{"formula": "monoclinic La₆Cu₆O₁₇", "sg": "C2/m, monoclinic", "xc": "r2SCAN", "per-atom electron population of the occupied La(5d) states": 1.1, "La 5d-band center vs. E_F (occupied states) [eV]": -2.97, "per-atom electron population of the occupied La(4f) states": 0.2, "La 4f-band center vs. E_F (occupied states) [eV]": -1.85, "per-atom electron population of the occupied Cu(3d) states": 9.1, "Cu 3d-band center vs. E_F (occupied states) [eV]": -3.01}
{"formula": "trigonal CsGdCr₂O₈", "sg": "P3̄m1, trigonal", "xc": "r2SCAN", "per-atom electron population of the occupied Cs(5p) states": 6.0, "occupied Cs 5p band center relative to the valence band maximum [eV]": -5.46, "per-atom electron population of the occupied Gd(5d) states": 1.1, "occupied Gd 5d band center relative to the valence band maximum [eV]": -2.63, "per-atom electron population of the occupied Gd(4f) states": 7.1, "occupied Gd 4f band center relative to the valence band maximum [eV]": -1.94}
{"formula": "AuScTe2", "sg": "P-421m", "xc": "r²SCAN+rVV10", "per-atom electron population of the occupied Au(5d) states": 9.7, "occupied Au 5d band center relative to the valence band maximum [eV]": -4.53, "per-atom electron population of the occupied Sc(3d) states": 1.8, "occupied Sc 3d band center relative to the valence band maximum [eV]": -2.70, "per-atom electron population of the occupied Te(5s) states": 1.8, "occupied Te 5s band center relative to the valence band maximum [eV]": -11.83}
{"formula": "tetragonal HfGa₂Ge", "sg": "I4/mmm, tetragonal", "xc": "r2SCAN", "per-atom electron population of the occupied Hf(5d) states": 3.3, "Hf 5d-band center vs. E_F (occupied states) [eV]": -3.25, "per-atom electron population of the occupied Ga(4s) states": 1.0, "Ga 4s-band center vs. E_F (occupied states) [eV]": -6.90, "per-atom electron population of the occupied Ga(4p) states": 2.1, "Ga 4p-band center vs. E_F (occupied states) [eV]": -4.47}